Computed values

formula & case & functional & remark & result \\
\hline
Q³ α-cristobalite SiO$_{2}$(101) surface (4.9 SiOH nm⁻²) & band of the O-H stretch of hydrogen-bonded OH bonded to Mo and Si (one mode per cell) at the reacting site after the step Mo(CO)6 → Mo(CO)5* + CO, supercell cross-section 1.6 nm² & r2SCAN+rVV10 & such values missed their lab check in r2SCAN+rVV10; the product may have lower forms; rough for a hydrogen-bonded group & anharmonic frequency (Morse estimate) 3311 1/cm \\
antipolar orthorhombic (Pbca) Hf0.5Zr0.5O2 with Al on 6.25% of the cation sites, Si on 3.12% of the cation sites and compensating vacancies on 1.56% of the O sites & stress-free, one quasi-random Zr15Hf14Al2SiO63 cell & HSE06 on r2SCAN+rVV10 geometries & not checked against measurements & calculated bandgap (counting any defect levels) 5.2 eV \\